crystal & space group & case & functional & result \\
\hline
AlSc3Si2 & Immm & shear strain of +2.25% between the [100] and [010] directions & DFT-r2SCAN & mean distance to the nearest neighbour 2.737 Å; shortest distance from Sc to its first shell of neighbours 2.759 Å; longest distance from Sc to its first shell of neighbours 3.217 Å \\
Ca3SiO & Imma & +2% biaxial strain in the (001) plane, other dimensions held & DFT-HSE06 & mean distance to the nearest neighbour 2.534 Å; shortest distance from Ca to its first shell of neighbours 2.384 Å; longest distance from Ca to its first shell of neighbours 2.410 Å \\
Al3PSb2 & Imm2 & +4.5% biaxial strain in the (001) plane, other dimensions held & DFT-r2SCAN & mean distance to the nearest neighbour 2.550 Å; shortest distance from Sb to its first shell of neighbours 2.716 Å; longest distance from Sb to its first shell of neighbours 2.767 Å \\
CN3Nb2Ti2 & Pm & using the Nb2W2CN3 cell parameters & DFT-r2SCAN & mean distance to the nearest neighbour 2.195 Å; mean distance from the Ti site to its 6 nearest neighbours 2.209 Å \\
PdTa2 & P4/nmm & shear strain of +2.25% between the [001] and [100] directions & DFT-r2SCAN & mean distance to the nearest neighbour 2.732 Å; shortest distance from Ta to its first shell of neighbours 2.698 Å; longest distance from Ta to its first shell of neighbours 3.297 Å \\
Ga2InP3 & I-4m2 & +3% equibiaxial strain in (001), other strain components zero & DFT-r2SCAN & mean distance to the nearest neighbour 2.452 Å; shortest distance from Ga to its first shell of neighbours 2.427 Å; longest distance from Ga to its first shell of neighbours 2.434 Å \\
BaHfO8V2 & P-3m1 & +2% equibiaxial strain in (10-10), other strain components zero & DFT-r2SCAN & mean distance to the nearest neighbour 1.830 Å; shortest distance from Ba to its first shell of neighbours 2.903 Å; longest distance from Ba to its first shell of neighbours 2.931 Å \\
BaBiBrCd & R-3m & using the BaSrBiBr cell parameters & DFT-r2SCAN & mean distance to the nearest neighbour 3.203 Å; mean distance from the Cd site to its 4 nearest neighbours 3.196 Å \\
trigonal GeSb4Te7 & - & ε = +1.5% along [11-20], all other strain components zero & r2SCAN+rVV10 & mean distance to the nearest neighbour 3.006 Å; shortest distance from Sb to its first shell of neighbours 2.991 Å; longest distance from Sb to its first shell of neighbours 3.187 Å \\
Nb2MoPt & P4/mmm & on the lattice of Nb2MoCu & DFT-r2SCAN & mean distance to the nearest neighbour 2.736 Å; mean distance from the Pt site to its 14 nearest neighbours 2.940 Å \\
HZnOF & Pnma & +3% shear strain between [100] and [010] & DFT-HSE06 & mean distance to the nearest neighbour 1.459 Å; shortest distance from F to its first shell of neighbours 1.881 Å; longest distance from F to its first shell of neighbours 1.881 Å \\
Mo9NbW2 & Immm & +1.5% equibiaxial strain in (010), other strain components zero & DFT-r2SCAN & mean distance to the nearest neighbour 2.733 Å; shortest distance from W to its first shell of neighbours 2.743 Å; longest distance from W to its first shell of neighbours 2.781 Å \\
AuSbSn2 & R-3m & +3% equibiaxial strain in (0001), other strain components zero & DFT-r2SCAN & mean distance to the nearest neighbour 2.968 Å; shortest distance from Au to its first shell of neighbours 2.917 Å; longest distance from Au to its first shell of neighbours 2.917 Å \\
ordered Hg0.4Zn0.6S & R3m & ε = +2% along [11-20], all other strain components zero & DFT-HSE06 & mean distance to the nearest neighbour 2.399 Å; shortest distance from S to its first shell of neighbours 2.346 Å; longest distance from S to its first shell of neighbours 2.542 Å \\
ordered Ge0.625Si0.375 & R3m & ε = +2.4% along [11-20], all other strain components zero & DFT-HSE06 & mean distance to the nearest neighbour 2.414 Å; shortest distance from Si to its first shell of neighbours 2.408 Å; longest distance from Si to its first shell of neighbours 2.444 Å \\
Ba2YSbO6 & Fm-3m & on the lattice of Ba2ScSbO6 & DFT-r2SCAN & mean distance to the nearest neighbour 2.165 Å; mean distance from the Y site to its 6 nearest neighbours 2.161 Å \\
AgOSY & R-3m & using the YAgOSe cell parameters & DFT-HSE06 & mean distance to the nearest neighbour 2.415 Å; mean distance from the S site to its 10 nearest neighbours 2.982 Å \\
Ca3F8Pb & Pm-3m & +1.6% equibiaxial strain in (001), other strain components zero & DFT-r2SCAN & mean distance to the nearest neighbour 2.417 Å; shortest distance from F to its first shell of neighbours 2.407 Å; longest distance from F to its first shell of neighbours 2.929 Å \\
W2Zr2S7Se & P3m1 & on the lattice of W2Mo2S7Se & r2SCAN+D3(BJ) & mean distance to the nearest neighbour 2.455 Å; mean distance from the Zr site to its 6 nearest neighbours 2.522 Å \\
Ga2Y & P63/mmc & using the CaGa2 cell parameters & DFT-PBEsol & mean distance to the nearest neighbour 2.747 Å; mean distance from the Y site to its 14 nearest neighbours 3.196 Å \\
CdHg2S3 & Imm2 & using the MgHg2S3 cell parameters & DFT-r2SCAN & mean distance to the nearest neighbour 2.518 Å; mean distance from the Cd site to its 4 nearest neighbours 2.511 Å \\
CuO2Sr & Cmcm & shear strain of +1.2% between the [010] and [001] directions & DFT-r2SCAN & mean distance to the nearest neighbour 2.035 Å; shortest distance from Sr to its first shell of neighbours 2.482 Å; longest distance from Sr to its first shell of neighbours 2.675 Å \\
ordered Mg0.5Cd0.25Zn0.25Te & Pmm2 & shear strain of +1.12% between the [010] and [100] directions & DFT-r2SCAN & mean distance to the nearest neighbour 2.732 Å; shortest distance from Te to its first shell of neighbours 2.662 Å; longest distance from Te to its first shell of neighbours 2.844 Å \\
BiCs2LaS4 & P2/m & using the Rb2LaBiS4 cell parameters & DFT-r2SCAN & mean distance to the nearest neighbour 2.983 Å; mean distance from the Cs site to its 6 nearest neighbours 3.397 Å \\